* Nb2AgO6 in P21/c: r2SCAN V/N 12.4 Å3/atom
* Ca2ZnIn in Fm-3m: r2SCAN nearest-neighbour bond length d(Ca–In) 3.25 Å, nearest-neighbour bond length d(Ca–Zn) 3.25 Å
* Na2SrVO9P2 in Pnma: HSE06 theoretical E_gap 4.04 eV
* IrRhMoV in Pmmm: r2SCAN second-order elastic constant C11 488 GPa, second-order elastic constant C12 209 GPa, second-order elastic constant C13 199 GPa, second-order elastic constant C22 401 GPa, second-order elastic constant C23 268 GPa, second-order elastic constant C33 394 GPa
* Sr2RhSbO6 in P21/c: r2SCAN G-modulus 74.1 GPa, Young's modulus E 193 GPa, transverse contraction ratio 0.31, ρ_calc 6.54 g/cc, bulk modulus of elasticity 166 GPa, universal anisotropy index A^U 0.17
* Sn4ZnAg3Ba2 in P-4m2: r2SCAN mean Bader charge on barium atoms 1.28 e, mean Bader charge on silver atoms -0.52 e, mean Bader charge on zinc atoms -0.04 e, mean Bader charge on tin atoms -0.24 e
* GeF3 in R-3: r2SCAN effective hole mass parallel to the ab plane 5.3 m_e, hole eff. mass (c direction) 2.0 m_e
* VPbRbBr6 in C2: r2SCAN+U+rVV10 local magnetic moment on V 1.86 Bohr magnetons
* SnIn3Pd12 in P4/mmm: r2SCAN ρ × λ (worst axis) 13.7 ×10⁻¹⁶ Ω m²
* Cu3Pt4Ir in I4/mmm: r2SCAN lightness in the CIE L*a*b* color space 87, a* value 0.00, colour coordinate b* 2, C*_ab 2
* C12H8CuN5S2 in P-1: r2SCAN+rVV10 shifted to the HSE06 gap optical absorption edge at 1 μm⁻¹ (direct transitions only) 3.35 eV, theoretical energy difference ΔE (absorption onset minus band gap) 0.11 eV, optical absorption edge at 10 μm⁻¹ (direct transitions only) 4.17 eV, coefficient of direct absorption for 589 nm light 0.00 per μm, ideal solar cell efficiency for a 0.5 μm thick absorber with direct absorption only 2.0 %
* VZrRbF7 in Cmcm: r2SCAN+U mean Bader charge on rubidium atoms 0.93 e, mean Bader charge on zirconium atoms 2.88 e, mean Bader charge on vanadium atoms 1.68 e, mean Bader charge on fluorine atoms -0.78 e
* Au3TlO6 in C2/m: r2SCAN+rVV10 m_e* at 28° from [101] 0.77 m_e, m_e* at 20° from [10−1] 1.9 m_e, effective electron mass in the b direction 2.6 m_e
* ZnCuRhTi in I-4m2: r2SCAN 3d orbital population per Zn atom (occupied states) 9.9, DOS-weighted average of E − E_F over occupied Zn 3d states -7.71 eV
* W2Ru5GaB2 in P4/mbm: r2SCAN imaginary part of the interband dielectric function at 0.5 eV 36, imaginary part of the interband dielectric function at 0.75 eV 21, imaginary part of the interband dielectric function at 1 eV 18, imaginary part of the interband dielectric function at 1.25 eV 30, imaginary part of the interband dielectric function at 1.5 eV 32, imaginary part of the interband dielectric function at 2 eV 27
* β-CuB4O7: r2SCAN G-modulus 143 GPa, Young's modulus E 353 GPa, transverse contraction ratio 0.24, ρ_calc 4.07 g/cc, bulk modulus of elasticity 215 GPa, universal anisotropy index A^U 0.26
* ScBi3Ba4O12 in Im-3m: r2SCAN 3d orbital population per Sc atom (occupied states) 1.2, DOS-weighted average of E − E_F over occupied Sc 3d states -3.46 eV, 2p orbital population per O atom (occupied states) 5.1, DOS-weighted average of E − E_F over occupied O 2p states -3.18 eV
* Pt5Ru3 in P4/mmm: r2SCAN V/N 14.6 Å3/atom
* Bi2SnLa in P4/mmm: r2SCAN+rVV10 G-modulus 14.4 GPa, Young's modulus E 40.0 GPa, transverse contraction ratio 0.39, ρ_calc 9.44 g/cc, bulk modulus of elasticity 58.2 GPa, universal anisotropy index A^U 3.0
* C4H18Cl2CuN10O2 in P-1: r2SCAN+rVV10 shifted to the HSE06 gap index of refraction at 9° to the a-axis for a wavelength of 589 nm 1.51, refractive index at 589 nm in a direction 8° from the b axis 1.69, refractive index n for 589 nm light polarised almost normal to the a–b plane 1.75
* ThNiCd in Cmcm: r2SCAN N(E_F) including spin-orbit coupling 0.46 per eV per atom
* CuLuSi in P63/mmc: r2SCAN theoretical E_gap 0.00 eV
* HfSbTe in Immm: r2SCAN+rVV10 imaginary part of the interband dielectric function at 0.5 eV 30, imaginary part of the interband dielectric function at 0.75 eV 23, imaginary part of the interband dielectric function at 1 eV 17, imaginary part of the interband dielectric function at 1.25 eV 17, imaginary part of the interband dielectric function at 1.5 eV 25, imaginary part of the interband dielectric function at 2 eV 16
* Hf2IrAu3 in P4mm: r2SCAN (remark: metallic, and in good metals electrons carry most of the heat) Pugh's ratio B/G 4.14, longitudinal wave speed c_L 3.72 km/s, transverse sound velocity 1.59 km/s, mean sound velocity v_m 1.80 km/s, Θ_D 205 K, κ_min 0.56 W/m·K
* Th3N4 in R-3m: r2SCAN average QTAIM atomic volume of Th 19.2 Å3, average QTAIM atomic volume of N 15.3 Å3
* Cs4ThSe4 in C2/m: r2SCAN+rVV10 theoretical E_gap 2.19 eV
* PdFe2Se4 in C2/m: r2SCAN g(E_F) 0.61 per eV per atom
* LaAuOS in P21: r2SCAN shifted to the HSE06 gap refractive index n along [010] at λ = 589 nm 2.32, index of refraction for a-polarized light (589 nm) 2.33, n(589 nm, E ⊥ ab) 2.43
* C13H22O2 in P21: r2SCAN+rVV10 shifted to the HSE06 gap index of refraction at 26° to the a-axis for a wavelength of 589 nm 1.61, refractive index n along [010] at λ = 589 nm 1.62, principal refractive index at 589 nm (axis inclined 27° to c) 1.67
* HfNbN in P4/nmm: r2SCAN wavelength at the reflectance minimum 450 nm, reflectance at the dip 32 %
* SnIn2Sr5 in I4/mcm: r2SCAN net magnetization 0.16 μB/atom
* Ni3RuPt in P-1: r2SCAN local magnetic moment on Ru 0.94 Bohr magnetons, local magnetic moment on Pt 0.27 Bohr magnetons